| crystal | case | theory | remark | closest bonding distance of adsorbate O to surface Cl [angstrom] | minimum H-bond length, surface N-H···O (H···acceptor distance) [angstrom] | maximum change in O–H bond length upon adsorption [angstrom] |
|---|---|---|---|---|---|---|
| OH on β-Si3N4(0001) (6.0 Cl/nm², 6.0 NH/nm²) | molecular adsorption, coverage 0.67 nm⁻² | r2SCAN+rVV10 | at best metastable, as a reacted form is lower in r2SCAN+rVV10 | 2.46 | 1.91 | -0.002 |